When PtCd₂ (Fm3̄m, no. 225) is calculated with r2SCAN+SOC, the theoretical band gap is 0.0 eV. We ran RPA@r2SCAN on Hf3N4 (R-3m) and found that its energy of formation is -1.7 eV per atom. We ran rVV10 on ZrRuBr₆ (P31m, no. 157) and found that its volume is 29 Å³ per atom. When Ge₆SiC (R3m, no. 160) (+1% uniaxial strain along [0001]) is calculated with optB86b-vdW, the density of states within about 0.2 eV of the Fermi level is 0.076 states/eV per atom. When Ba₂MoCuN (P4/mmm, no. 123) is calculated with DFT (PBEsol) (remark: without LO-TO splitting), the top optical phonon is 511 cm⁻¹. When Ta₃Nb₂W (Cmmm, no. 65) is calculated with r2SCAN+SOC, the volume is 18 Å³ per atom. We ran PET-OMAD-S (machine-learned potential) on Cs₃NaMoWO₈ (P3m1, no. 156) and found that its shear modulus (Hill average) is 12.00 GPa, its Young's modulus (Hill average) is 31.03 GPa, its highest zone-centre vibration of the computed cell is 919.8 cm⁻¹, its energy of mixing from Cs3NaMo2O8 and Cs3NaW2O8 in the P-3m1 structure is -0.021 meV/atom, its Poisson's ratio (Hill average) is 0.293 and its longitudinal speed of sound in a polycrystal is 2.896 km/s. We ran hybrid DFT (HSE06) on TaNbCr₄C₄N₂ (Imm2, no. 44) and found that its volume is 9 Å³ per atom. We ran DFT (r2SCAN) on AgAuAl₂O₄ (P6̄m2, no. 187) (+2% uniaxial strain along [0001]) and found that its volume is 11 Å³ per atom. When BeAg2SiTe4 (I-4) is calculated with PET-OMat-S (machine-learned potential), the shear modulus (Hill average) is 18.35 GPa, the Young's modulus (Hill average) is 48.43 GPa, the elastic constant C11 is 64.13 GPa, the elastic constant C12 is 36.77 GPa, the elastic constant C13 is 37.08 GPa and the elastic constant C33 is 54.13 GPa. We ran DFT (PBEsol) on Na2Li2SSe (P4mm) and found that its volume is 19 Å³ per atom. We ran DFT (r2SCAN) on LaPtZn (P6₃/mmc, no. 194) and found that its Drude plasma energy (mean over directions) is 4.976 eV, its Drude plasma energy (in the basal plane) is 5.151 eV, its Drude plasma energy (along c) is 4.605 eV, its resistivity times mean free path, ρλ (mean over directions) is 12.29 10⁻¹⁶ Ω m², its resistivity times mean free path, ρλ (in the basal plane) is 11.57 10⁻¹⁶ Ω m² and its resistivity times mean free path, ρλ (along c) is 14.05 10⁻¹⁶ Ω m². We ran WC on SnSi₅ (I4̄m2, no. 119) (at 4.5 GPa) and found that its volume is 21 Å³ per atom. When β-Nb2N (P-31m) is calculated with TM, the density of states within about 0.2 eV of the Fermi level is 0.391 states/eV per atom. When W₃Ru (Pm3̄m, no. 221) is calculated with AM05, the energy of formation is 0.3 eV per atom. We ran DFT (r2SCAN) on Y₂TeSeF₂ (C2/m, no. 12) and found that its lowest optical phonon at the zone centre (negative if imaginary) is 33.93 cm⁻¹, its mean electronic relative permittivity is 5.765 and its long-wavelength refractive index (mean over directions) is 2.401. When Ti₂PtAl₃ (P3m1, no. 156) is calculated with DFT (r2SCAN), the lowest optical phonon at the zone centre (negative if imaginary) is 57.52 cm⁻¹. When Hf₂TiSnS₄Se₄ (C2/m, no. 12) is calculated with r2SCAN+D3(BJ), the density is 5.788 g/cm³, the mean distance to the nearest neighbour is 2.568 Å, the lattice constant a is 24.77 Å, the lattice constant b is 3.635 Å, the lattice constant c is 6.375 Å and the β of the conventional cell is 104.7 °. When La₄Co₃IrGe₄ (I4̄2m, no. 121) is calculated with DFT (PBEsol), the net moment is 0.1 μB per atom. We ran hybrid DFT (HSE06) on Cu2MnSiSe4 (I-42m) and found that its theoretical band gap is 1.8 eV. We ran optB86b-vdW on SnPS3 (R-3) (-1% uniaxial strain along [11-20]) and found that its theoretical band gap is 1.5 eV. We ran DFT (r2SCAN) on SnSiC (P3̄m1, no. 164) (-3% uniaxial strain along [1-100]) (remark: without LO-TO splitting) and found that its top optical phonon is 810 cm⁻¹. We ran DFT (PBEsol) on BaZn₂Si₂ (P3̄m1, no. 164) and found that its density of states within about 0.2 eV of the Fermi level is 0.604 states/eV per atom, its Drude plasma energy (mean over directions) is 4.668 eV, its Drude plasma energy (in the basal plane) is 4.856 eV, its Drude plasma energy (along c) is 4.267 eV, its resistivity times mean free path, ρλ (mean over directions) is 12.95 10⁻¹⁶ Ω m² and its resistivity times mean free path, ρλ (in the basal plane) is 12.15 10⁻¹⁶ Ω m². We ran DFT (PBEsol) on Cd₂HgZnSe₃S (Pmm2, no. 25) (-1.2% biaxial strain in the (001) plane) and found that its volume is 26 Å³ per atom.